Computed values

α-Al$_2$O$_3$(0001) hydroxylated to 15.3 bridging OH per nm², one impact of a neutral 50 eV Ar atom, incident along the normal, on a line that passes 1.44 Å from H 0.8 Å above the top and 0.95 Å from O at the top, slab at 0 K by r²SCAN molecular dynamics (remark: not checked against measurements; a longer run might end differently; one trajectory, not a mean) → number of bonds of the slab remaining broken among retained atoms, after relaxation 10, bond formation count in the slab between the remaining atoms, after relaxing 3